Relaxed structures from a DFT study of a free-standing (011) film of 8 cation layers cut from polar orthorhombic (Pca21) HfO2; polar axis c, with 4 H2O taken up on each face and 1 × (H⁺ taken off on the positive face and H⁺ added on the negative face) per 37 Å² cell

They can include metastable forms, forms that only their symmetry keeps from distorting, and reference structures, such as a clean host or a free molecule. Many lattices were held, and may come from another functional. Learned potentials proposed many of the starting structures, and made any amorphous part.

A film (16 H, 16 Hf and 40 O atoms), relaxed in r2SCAN+rVV10:
72
Lattice="5.2247 0 0 0 7.1084 0 0 0 32.6" pbc="T T F"
H 4.104 3.542 7.033
H 1.315 3.976 7.016
O 2.197 4.376 7.172
H 1.99 5.331 7.233
O 4.906 3.778 7.515
H 4.552 5.399 7.614
O 4.348 6.345 7.864
H 2.141 0.667 7.961
H 3.357 6.451 7.989
O 1.836 6.883 8.182
H 2.74 4.295 8.819
O 3.995 1.593 9.258
Hf 0.22 0.129 9.484
O 1.325 1.945 9.53
Hf 5.13 3.36 9.505
O 3.204 4.287 9.694
O 0.699 5.162 10.038
Hf 2.798 1.692 11.002
O 3.919 6.868 10.992
O 1.316 0.151 11.324
Hf 2.376 5.358 11.293
O 4.525 2.782 11.449
O 1.887 3.342 11.899
O 3.834 5.124 12.825
Hf 4.991 7.01 12.883
O 3.243 1.014 13.104
Hf 0.169 3.56 13.084
O 1.222 5.45 13.111
O 0.635 1.548 13.71
O 3.968 3.341 14.622
Hf 2.774 5.199 14.683
Hf 2.425 1.756 14.793
O 1.366 3.641 14.911
O 4.528 6.365 14.89
O 1.928 6.88 15.447
O 3.826 1.561 16.385
Hf 5.034 3.403 16.481
Hf 0.154 7.1 16.57
O 1.217 1.848 16.681
O 3.277 4.576 16.684
O 0.656 5.105 17.202
O 3.962 6.875 18.132
Hf 2.762 1.639 18.234
Hf 2.405 5.299 18.347
O 1.355 0.057 18.448
O 4.527 2.786 18.485
O 1.905 3.326 18.997
O 3.855 5.1 19.91
Hf 5.03 6.961 19.962
O 3.281 0.978 20.215
Hf 0.132 3.501 20.224
O 1.227 5.395 20.267
O 0.686 1.512 20.745
O 3.869 3.248 21.666
Hf 2.779 5.045 21.698
Hf 2.41 1.77 21.87
O 1.382 3.566 22.027
O 4.462 6.371 21.985
O 1.841 6.813 22.54
H 5.216 6.493 22.585
H 2.169 6.826 23.449
H 0.554 3.765 23.47
O 2.788 1.789 23.914
O 3.088 4.857 23.931
H 4.004 4.492 24.153
H 2.445 4.228 24.298
O 0.277 3.958 24.405
H 4.246 1.381 24.512
H 2.018 1.576 24.459
H 0.173 3.069 24.795
O 5.176 1.254 24.872
H 5.084 0.615 25.584

A film (16 H, 16 Hf and 40 O atoms), relaxed in r2SCAN+rVV10:
72
Lattice="5.2247 0 0 0 7.1084 0 0 0 32.8" pbc="T T F"
H 4.117 3.535 7.011
H 1.328 3.97 6.993
O 2.21 4.37 7.15
H 2.003 5.325 7.212
O 4.92 3.77 7.493
H 4.569 5.391 7.591
O 4.365 6.337 7.841
H 2.16 0.659 7.945
H 3.374 6.442 7.967
O 1.854 6.875 8.164
H 2.754 4.288 8.797
O 4.009 1.585 9.236
Hf 0.234 0.122 9.462
O 1.34 1.938 9.507
Hf 5.144 3.352 9.484
O 3.218 4.279 9.672
O 0.712 5.155 10.016
Hf 2.811 1.685 10.98
O 3.933 6.861 10.97
O 1.329 0.144 11.303
Hf 2.389 5.351 11.271
O 4.538 2.775 11.427
O 1.9 3.335 11.877
O 3.846 5.117 12.803
Hf 5.004 7.003 12.86
O 3.256 1.008 13.081
Hf 0.181 3.554 13.063
O 1.234 5.443 13.089
O 0.647 1.542 13.688
O 3.979 3.336 14.602
Hf 2.785 5.193 14.661
Hf 2.436 1.751 14.77
O 1.377 3.635 14.89
O 4.539 6.358 14.867
O 1.939 6.874 15.426
O 3.836 1.555 16.362
Hf 5.043 3.397 16.464
Hf 0.164 7.095 16.547
O 1.228 1.842 16.658
O 3.286 4.57 16.665
O 0.665 5.1 17.182
O 3.967 6.868 18.107
Hf 2.77 1.635 18.209
Hf 2.414 5.295 18.327
O 1.359 0.051 18.425
O 4.536 2.775 18.467
O 1.913 3.325 18.972
O 3.863 5.094 19.893
Hf 5.031 6.951 19.935
O 3.279 0.964 20.188
Hf 0.149 3.496 20.213
O 1.236 5.405 20.263
O 0.692 1.493 20.72
O 3.875 3.23 21.621
Hf 2.781 5.017 21.681
Hf 2.414 1.769 21.829
O 1.401 3.546 21.979
O 4.465 6.378 21.982
H 0.028 6.417 22.546
O 1.893 6.827 22.589
H 2.269 6.868 23.476
O 2.88 1.925 23.899
O 3.045 4.626 23.896
H 3.011 3.627 23.982
H 3.93 4.907 24.266
H 2.103 1.718 24.439
H 4.426 1.415 24.481
H 0.959 5.116 24.528
O 0.052 1.119 24.909
O 0.136 5.43 24.927
H 0.173 6.409 24.913
H 5.206 1.455 25.807

A film (16 H, 16 Hf and 40 O atoms), relaxed in r2SCAN+rVV10:
72
Lattice="5.2247 0 0 0 7.1084 0 0 0 32.8" pbc="T T F"
H 4.377 3.536 6.999
H 1.51 3.434 7.058
O 2.465 3.29 7.241
H 1.352 6.025 7.435
O 5.101 3.891 7.536
H 4.366 5.474 7.634
H 2.504 2.422 7.679
O 4.161 6.406 7.889
H 3.151 6.574 7.926
O 1.63 6.755 8.002
H 2.793 4.146 8.804
O 3.998 1.635 9.22
Hf 0.2 0.128 9.425
O 1.341 1.896 9.487
Hf 5.175 3.354 9.523
O 3.229 4.277 9.676
O 0.682 5.16 10.068
O 3.911 6.875 10.947
Hf 2.805 1.684 10.975
O 1.315 0.149 11.284
Hf 2.381 5.363 11.266
O 4.539 2.746 11.449
O 1.886 3.336 11.854
O 3.851 5.119 12.788
Hf 5.003 7.011 12.842
O 3.246 0.994 13.078
Hf 0.182 3.561 13.064
O 1.241 5.452 13.086
O 0.645 1.541 13.689
O 3.978 3.337 14.594
Hf 2.79 5.198 14.653
Hf 2.436 1.749 14.766
O 1.379 3.637 14.882
O 4.545 6.357 14.857
O 1.944 6.873 15.427
O 3.839 1.556 16.355
Hf 5.045 3.398 16.458
Hf 0.166 7.094 16.539
O 1.23 1.843 16.652
O 3.288 4.572 16.657
O 0.666 5.1 17.177
O 3.97 6.869 18.1
Hf 2.772 1.636 18.202
Hf 2.417 5.296 18.32
O 1.362 0.052 18.418
O 4.539 2.776 18.459
O 1.916 3.326 18.965
O 3.867 5.095 19.886
Hf 5.035 6.952 19.929
O 3.283 0.965 20.181
Hf 0.153 3.497 20.206
O 1.24 5.405 20.256
O 0.696 1.494 20.713
O 3.879 3.23 21.614
Hf 2.786 5.018 21.675
Hf 2.418 1.77 21.823
O 1.406 3.547 21.972
O 4.47 6.377 21.975
H 0.033 6.416 22.54
O 1.898 6.828 22.582
H 2.275 6.869 23.47
O 2.884 1.926 23.893
O 3.052 4.626 23.891
H 3.018 3.628 23.977
H 3.937 4.907 24.259
H 2.107 1.719 24.433
H 4.431 1.416 24.476
H 0.97 5.117 24.524
O 0.056 1.121 24.903
O 0.144 5.431 24.92
H 0.181 6.411 24.907
H 5.21 1.457 25.801

A film (16 H, 16 Hf and 40 O atoms), relaxed in r2SCAN+rVV10:
72
Lattice="5.2247 0 0 0 7.1084 0 0 0 33.1" pbc="T T F"
H 4.107 3.536 7.006
H 1.321 3.968 6.985
O 2.203 4.368 7.141
H 1.995 5.323 7.204
O 4.911 3.77 7.486
H 4.558 5.392 7.583
O 4.355 6.339 7.832
H 2.143 0.658 7.926
H 3.363 6.443 7.958
O 1.841 6.875 8.151
H 2.746 4.288 8.791
O 4.001 1.585 9.231
Hf 0.225 0.121 9.455
O 1.331 1.936 9.501
Hf 5.136 3.352 9.477
O 3.21 4.28 9.666
O 0.704 5.155 10.009
Hf 2.803 1.684 10.974
O 3.925 6.86 10.964
O 1.321 0.142 11.296
Hf 2.381 5.35 11.265
O 4.528 2.777 11.421
O 1.891 3.334 11.87
O 3.837 5.117 12.799
Hf 4.996 7.002 12.854
O 3.249 1.007 13.076
Hf 0.173 3.552 13.057
O 1.225 5.441 13.084
O 0.639 1.541 13.68
O 3.972 3.335 14.597
Hf 2.778 5.191 14.658
Hf 2.428 1.747 14.764
O 1.371 3.631 14.885
O 4.533 6.356 14.863
O 1.932 6.873 15.417
O 3.831 1.55 16.355
Hf 5.036 3.398 16.456
Hf 0.161 7.084 16.544
O 1.217 1.835 16.657
O 3.28 4.575 16.661
O 0.665 5.096 17.175
O 3.972 6.865 18.11
Hf 2.765 1.63 18.195
Hf 2.41 5.272 18.34
O 1.367 0.036 18.434
O 4.519 2.802 18.45
O 1.906 3.308 18.969
O 3.833 5.117 19.932
Hf 5.037 6.938 19.93
O 3.299 1.007 20.168
Hf 0.122 3.467 20.21
O 1.188 5.35 20.258
O 0.669 1.487 20.712
O 3.883 3.271 21.656
Hf 2.755 5.033 21.723
Hf 2.46 1.738 21.822
O 1.396 3.504 22.013
O 4.477 6.38 22.022
H 0.897 6.669 22.45
O 1.865 6.832 22.469
H 4.264 7.063 22.698
H 0.544 3.516 23.384
O 3.488 1.359 23.579
H 4.145 2.019 23.852
O 3.027 4.745 23.906
H 3.888 4.307 24.128
O 0.093 3.449 24.274
H 2.929 5.546 24.51
H 3.009 0.416 24.764
H 0.789 3.656 24.906
O 2.768 6.825 25.449
H 3.458 6.884 26.115

A film (16 H, 16 Hf and 40 O atoms), relaxed in r2SCAN+rVV10:
72
Lattice="5.2247 0 0 0 7.1084 0 0 0 32.7" pbc="T T F"
H 4.114 3.536 7.013
H 1.324 3.972 6.996
O 2.206 4.372 7.151
H 1.999 5.328 7.211
O 4.915 3.771 7.497
H 4.56 5.395 7.595
O 4.356 6.341 7.845
H 2.148 0.664 7.943
H 3.365 6.447 7.97
O 1.844 6.88 8.162
H 2.749 4.293 8.799
O 4.003 1.586 9.242
Hf 0.228 0.122 9.466
O 1.333 1.938 9.514
Hf 5.138 3.354 9.488
O 3.213 4.284 9.674
O 0.708 5.156 10.018
Hf 2.806 1.684 10.986
O 3.928 6.861 10.976
O 1.325 0.142 11.308
Hf 2.385 5.35 11.276
O 4.531 2.779 11.431
O 1.894 3.335 11.88
O 3.84 5.118 12.81
Hf 5 7.001 12.866
O 3.254 1.009 13.086
Hf 0.176 3.552 13.068
O 1.229 5.441 13.095
O 0.644 1.541 13.69
O 3.976 3.335 14.608
Hf 2.782 5.191 14.669
Hf 2.433 1.747 14.775
O 1.375 3.631 14.895
O 4.537 6.356 14.875
O 1.936 6.874 15.426
O 3.836 1.55 16.366
Hf 5.041 3.398 16.467
Hf 0.166 7.084 16.555
O 1.222 1.834 16.668
O 3.285 4.575 16.673
O 0.671 5.096 17.186
O 3.977 6.864 18.12
Hf 2.77 1.63 18.205
O 1.373 0.035 18.444
Hf 2.416 5.271 18.352
O 4.524 2.803 18.461
O 1.911 3.307 18.98
O 3.838 5.116 19.944
Hf 5.042 6.937 19.94
O 3.306 1.008 20.177
Hf 0.127 3.466 20.222
O 1.192 5.348 20.27
O 0.675 1.486 20.722
O 3.889 3.269 21.669
Hf 2.761 5.031 21.737
Hf 2.466 1.736 21.833
O 1.402 3.502 22.027
O 4.481 6.383 22.031
H 0.894 6.667 22.439
O 1.863 6.831 22.474
H 4.266 7.065 22.708
H 0.556 3.507 23.41
O 3.488 1.35 23.593
H 4.14 2.013 23.872
O 3.037 4.758 23.918
H 3.888 4.314 24.158
O 0.095 3.427 24.293
H 2.916 5.555 24.528
H 3.012 0.41 24.791
H 0.781 3.608 24.943
O 2.781 6.815 25.473
H 1.862 6.978 25.704
